formula & system & functional & remark & O 1s binding energy shift without final-state effects, relative to the O average in the defect-free film [eV] & O 1s binding energy shift in the initial-state approximation, relative to the same atom without the defect [eV] \\
\hline
a-In-Zn-O (cation ratio In:Zn = 5:1) & O atom (bonded to 3 In and 1 Zn; 3.99 Å from the defect) at an O vacancy holding one H (charge -1; as H on metal; the missing O was bonded to 4 In; nearest metals In at 1.7 Å, In at 2.4 Å, In at 2.4 Å, In at 2.8 Å and Zn at 3.4 Å) & DFT-r2SCAN & not checked against measurements; a learned potential made the glass; metals trap two of the electrons, and in HSE06 such forms are almost never as stable as charge +1; without the cell's charged background, about 0.2 eV higher per unit of positive charge; with the core hole its sign may differ & -0.15 & -0.09 \\
amorphous phase of In-Ga-Zn-O with 1:2:1 cation stoichiometry & O atom (bonded to 1 In, 1 Ga and 2 Zn; 3.02 Å from the defect) at interstitial H (charge +1; as a hydroxyl; nearest metals In at 2.6 Å, Zn at 2.7 Å, In at 2.8 Å, Zn at 2.9 Å and In at 3.0 Å) & DFT-r2SCAN & not checked against measurements; a learned potential made the glass; without the cell's charged background, about 0.2 eV higher per unit of positive charge; with the core hole its sign may differ & 0.24 & 0.06 \\
a-Ga-Zn-O (cation ratio Ga:Zn = 1:1) & O atom (bonded to 1 Ga and 2 Zn; 3.42 Å from the defect) at an O vacancy with one H 3.9 Å away (charge -1; as H on metal; the missing O was bonded to 3 Ga; the metals nearest to the vacant site are Ga at 1.3 Å, Ga at 1.5 Å, Zn at 1.8 Å, Zn at 3.2 Å and Zn at 3.3 Å) & DFT-r2SCAN & not checked against measurements; a learned potential made the glass; metals trap two of the electrons; without the cell's charged background, about 0.2 eV higher per unit of positive charge; with the core hole its sign may differ & -0.48 & -0.42 \\
a-In-Zn-O (cation ratio In:Zn = 1:2) & O atom (neighbours Zn at 1.96 Å (which has 4 O), Zn at 1.99 Å (4 O), Zn at 1.99 Å (5 O), In at 2.19 Å (4 O); 2.51 Å from the defect) at an O vacancy with one H 2.9 Å away (charge -1; as H on metal; the missing O was bonded to 1 In and 3 Zn; the metals nearest to the vacant site are Zn at 1.5 Å, Zn at 1.6 Å, Zn at 1.9 Å, In at 2.7 Å and In at 2.9 Å) & DFT-r2SCAN & not checked against measurements; a learned potential made the glass; metals trap two of the electrons, and in HSE06 such forms are almost never as stable as charge +1; without the cell's charged background, about 0.2 eV higher per unit of positive charge; with the core hole its sign may differ & 0.01 & -0.44 \\
amorphous phase of In-Ga-Zn-O with 2:3:1 cation stoichiometry & O atom (bonded to 1 In and 2 Ga; to 2 In and 1 Ga without the defect; 2.47 Å from the defect) at interstitial H (charge -1; as H on metal; nearest metals In at 1.8 Å, In at 2.1 Å, Ga at 2.7 Å, Ga at 2.8 Å and In at 3.2 Å) & DFT-r2SCAN & not checked against measurements; a learned potential made the glass; the structure isn't a minimum in HSE06; usually not the lowest form at this charge; includes a lasting rearrangement of the glass; without the cell's charged background, about 0.2 eV higher per unit of positive charge; with the core hole its sign may differ & 0.23 & -0.12 \\
a-Ga-Zn-O (cation ratio Ga:Zn = 5:1) & O atom (bonded to 4 Ga; 2.74 Å from the defect) at an O vacancy with one H 3.9 Å away (charge +1; as H on metal; the missing O was bonded to 3 Ga; the metals nearest to the vacant site are Ga at 1.8 Å, Ga at 2.1 Å, Ga at 2.4 Å, Ga at 2.9 Å and Ga at 3.2 Å) & DFT-r2SCAN & not checked against measurements; a learned potential made the glass; without the cell's charged background, about 0.2 eV higher per unit of positive charge; with the core hole its sign may differ & -0.06 & 0.07 \\
amorphous phase of In-Ga-Zn-O with 1:4:1 cation stoichiometry & O atom (bonded to 2 Ga and 1 Zn; 2.97 Å from the defect) at an O vacancy (charge 0; the missing O was bonded to 1 In, 2 Ga and 1 Zn; nearest metals Ga at 1.5 Å, Zn at 1.8 Å, In at 2.3 Å, Ga at 2.8 Å and Zn at 3.1 Å) & DFT-r2SCAN & not checked against measurements; a learned potential made the glass; with the core hole its sign may differ & 0.28 & 0.19 \\
amorphous In-Ga-Zn oxide (In:Ga:Zn = 3:1:1) & O atom (bonded to 3 In and 1 Ga; 2.49 Å from the defect) at an O vacancy holding two H (charge 0; as two H on metals; the missing O was bonded to 3 In and 1 Zn; nearest metals In at 2.1 Å, In at 2.1 Å, Zn at 2.3 Å, In at 2.5 Å and Zn at 2.9 Å) & DFT-r2SCAN & not checked against measurements; a learned potential made the glass; with the core hole its sign may differ & 0.18 & -0.13 \\
amorphous phase of In-Ga-Zn-O with 2:1:2 cation stoichiometry & O atom (bonded to 1 Ga and 3 Zn; 2.62 Å from the defect) at an O vacancy (charge +2; the missing O was bonded to 1 In and 3 Zn; nearest metals Zn at 1.9 Å, Zn at 2.4 Å, Zn at 2.4 Å, In at 2.6 Å and Zn at 3.1 Å) & DFT-r2SCAN & not checked against measurements; a learned potential made the glass; without the cell's charged background, about 0.2 eV higher per unit of positive charge; with the core hole its sign may differ & 0.41 & 0.36 \\
a-In-Ga-O (cation ratio In:Ga = 2:1) & O atom (neighbours In at 2.04 Å (which has 5 O), In at 2.09 Å (6 O), In at 2.13 Å (5 O); 2.42 Å from the defect) at interstitial H (charge -1; as H on metal; nearest metals In at 1.8 Å, In at 2.0 Å, In at 3.0 Å, In at 3.4 Å and Ga at 3.5 Å) & DFT-r2SCAN & not checked against measurements; a learned potential made the glass; usually not the lowest form at this charge; includes a lasting rearrangement of the glass; without the cell's charged background, about 0.2 eV higher per unit of positive charge; with the core hole its sign may differ & -0.30 & -0.52 \\
a-In-Zn-O (cation ratio In:Zn = 1:1) & O atom (bonded to 3 In and 1 Zn; 3.06 Å from the defect) at an O vacancy holding one H (charge +1; as H on metal; the missing O was bonded to 2 In and 2 Zn; nearest metals Zn at 1.9 Å, In at 2.1 Å, Zn at 2.6 Å, In at 3.0 Å and In at 3.6 Å) & DFT-r2SCAN & not checked against measurements; a learned potential made the glass; without the cell's charged background, about 0.2 eV higher per unit of positive charge; with the core hole its sign may differ & 0.09 & 0.01 \\
amorphous phase of In-Ga-Zn-O with 2:1:3 cation stoichiometry & O atom (neighbours Ga at 1.85 Å (which has 3 O), Zn at 2.01 Å (4 O), In at 2.33 Å (5 O), In at 2.46 Å (6 O); 2.61 Å from the defect) at an O vacancy holding one H (charge -1; as H on metal; the missing O was bonded to 1 Ga and 3 Zn; nearest metals Ga at 1.8 Å, Zn at 1.9 Å, Zn at 2.5 Å, Zn at 2.9 Å and Zn at 3.3 Å) & DFT-r2SCAN & not checked against measurements; a learned potential made the glass; it may ionize in a larger cell; metals trap two of the electrons, and in HSE06 such forms are almost never as stable as charge +1; without the cell's charged background, about 0.2 eV higher per unit of positive charge; with the core hole its sign may differ & 0.28 & 0.32 \\